Simulation summary

Q: What does r2SCAN give for Hf₆As₂S [C2/m]?
A: The n(Hf 5d) per atom summed over filled states is 3.2, the EF-referenced center of mass of the occupied Hf 5d partial DOS is -2.25 eV, the n(As 4s) per atom summed over filled states is 1.4, the EF-referenced center of mass of the occupied As 4s partial DOS is -12.21 eV, the n(As 4p) per atom summed over filled states is 3.7 and the EF-referenced center of mass of the occupied As 4p partial DOS is -4.32 eV.

Q: What does r²SCAN+U give for Ca₂BiNiO₆ [P2₁/m]?
A: The n(O 2p) per atom summed over filled states is 5.1 and the EF-referenced center of mass of the occupied O 2p partial DOS is -2.30 eV.

Task: estimate the r2SCAN result for weberite-type Nd₃NbO₇ [Pnma].
Answer: n(Nd 5d) per atom summed over filled states 1.2, centroid of the occupied Nd 5d PDOS (E_VBM = 0) -2.21 eV, n(Nb 4d) per atom summed over filled states 2.5, centroid of the occupied Nb 4d PDOS (E_VBM = 0) -3.75 eV, n(O 2p) per atom summed over filled states 4.9 and centroid of the occupied O 2p PDOS (E_VBM = 0) -1.85 eV

Q: What does r2SCAN give for Zr₆FeCo [Amm2]?
A: The n(Zr 4d) per atom summed over filled states is 3.1, the EF-referenced center of mass of the occupied Zr 4d partial DOS is -1.60 eV, the n(Fe 3d) per atom summed over filled states is 6.9, the EF-referenced center of mass of the occupied Fe 3d partial DOS is -1.96 eV, the n(Co 3d) per atom summed over filled states is 7.9 and the EF-referenced center of mass of the occupied Co 3d partial DOS is -2.16 eV.

Q: What does r2SCAN give for SrFe₂Al₉ [P6/mmm]?
A: The n(Fe 3d) per atom summed over filled states is 7.2, the EF-referenced center of mass of the occupied Fe 3d partial DOS is -1.67 eV, the n(Al 3p) per atom summed over filled states is 2.2 and the EF-referenced center of mass of the occupied Al 3p partial DOS is -3.30 eV.

Q: What does r2SCAN give for La₃CuAl₃Ge₂ [P6̄2m]?
A: The n(Al 3p) per atom summed over filled states is 2.1, the EF-referenced center of mass of the occupied Al 3p partial DOS is -2.79 eV, the n(Ge 4s) per atom summed over filled states is 1.3, the EF-referenced center of mass of the occupied Ge 4s partial DOS is -8.26 eV, the n(Ge 4p) per atom summed over filled states is 2.8 and the EF-referenced center of mass of the occupied Ge 4p partial DOS is -2.19 eV.

Q: What does r2SCAN give for NbMo [Cmmm]?
A: The n(Nb 4d) per atom summed over filled states is 4.2, the EF-referenced center of mass of the occupied Nb 4d partial DOS is -2.02 eV, the n(Mo 4d) per atom summed over filled states is 5.2 and the EF-referenced center of mass of the occupied Mo 4d partial DOS is -2.15 eV.

Task: estimate the r²SCAN+rVV10 result for Hg₂In₂PaI₆ [C2/m].
Answer: n(Hg 5d) per atom summed over filled states 10, centroid of the occupied Hg 5d PDOS (E_VBM = 0) -5.42 eV, n(In 5s) per atom summed over filled states 2.0, centroid of the occupied In 5s PDOS (E_VBM = 0) -3.57 eV, n(In 5p) per atom summed over filled states 1.0 and n(Pa 6d) per atom summed over filled states 2.4

Q: What does r2SCAN give for CoNiGa3 [P2/m]?
A: The n(Ga 4p) per atom summed over filled states is 2.2 and the EF-referenced center of mass of the occupied Ga 4p partial DOS is -4.48 eV.

Q: What does r²SCAN+rVV10 give for Rb₃La₂YTe₆ [C2/m]?
A: The n(Rb 4p) per atom summed over filled states is 6.0, the centroid of the occupied Rb 4p PDOS (E_VBM = 0) is -10.85 eV, the n(La 5d) per atom summed over filled states is 1.8, the n(La 4f) per atom summed over filled states is 0.2, the centroid of the occupied La 4f PDOS (E_VBM = 0) is -0.76 eV and the n(Y 4d) per atom summed over filled states is 1.8.

Q: What does r2SCAN give for Na₆PtGe₂ [R3̄m]?
A: The n(Pt 5d) per atom summed over filled states is 9.2, the EF-referenced center of mass of the occupied Pt 5d partial DOS is -2.74 eV, the n(Ge 4s) per atom summed over filled states is 1.6, the EF-referenced center of mass of the occupied Ge 4s partial DOS is -7.96 eV, the n(Ge 4p) per atom summed over filled states is 3.6 and the EF-referenced center of mass of the occupied Ge 4p partial DOS is -1.52 eV.

Q: What does r2SCAN give for Ru₂WGa [Fm3̄m]?
A: The n(Ru 4d) per atom summed over filled states is 7.4, the EF-referenced center of mass of the occupied Ru 4d partial DOS is -3.70 eV, the n(W 5d) per atom summed over filled states is 4.7, the EF-referenced center of mass of the occupied W 5d partial DOS is -4.28 eV, the n(Ga 4s) per atom summed over filled states is 1.1 and the EF-referenced center of mass of the occupied Ga 4s partial DOS is -8.50 eV.